Compound; Case; Method; Remark; Result
amorphous SiO2 bearing 4.1 OH groups per square nanometer; "C atom (in C3H9O3Si; bonded to 3 H and O; one of 3 alike) of the adsorbed product of the step O-H* + SiPh(OMe)3 → O-Si(OMe)3* + C6H6, θ = 0.69 nm⁻²"; PBEsol ΔSCF on r2SCAN+rVV10 geometries; "not checked against measurements; one small patch, and a learned potential made the glass; the surface is metastable, as it has a lower form; the product may have lower forms"; core-level C 1s binding-energy shift (relative to C bonded to 3 H and O in gaseous SiPh(OMe)3) 0.05 eV
HfO2(-111) (monoclinic, hydroxylated, 2.3 terminal OH nm⁻² + 2.3 bridging OH nm⁻²); "C atom (bonded to 3 H and Si; one of 3 alike) of intact adsorbed SiMe3(OH), θ = 0.76 nm⁻²"; PBEsol ΔSCF on r2SCAN+rVV10 geometries; not checked against measurements; core-level C 1s binding-energy shift (relative to C bonded to 3 H and Si in gaseous SiMe3(OH)) -0.53 eV